DFT results

According to r²SCAN, the scandium zirconium carbide ScZr3C2 (space group P-3m1, trigonal) has a calculated band gap of 0.00 eV. At the r²SCAN level, intermetallic HfGa (space group I4_1/amd, tetragonal) shows a states at the Fermi level per eV per atom of its element (Hf 5d) of 0.67, a states at the Fermi level per eV per atom of its element (Ga 4s) of 0.003 and a states at the Fermi level per eV per atom of its element (Ga 4p) of 0.091.